{"compound": "polar orthorhombic HfO₂ (space group 29) with a cation-site Ce fraction of 6.25%", "system": "clamped to the polar phase's (001) plane at +2% biaxial strain, in its own lowest orientation, one quasi-random Hf30Ce2O64 cell", "method": "r2SCAN+rVV10", "average AIM (Bader) charge of Ce [e]": 2.42, "average AIM (Bader) charge of Hf [e]": 2.73, "average AIM (Bader) charge of O [e]": -1.36}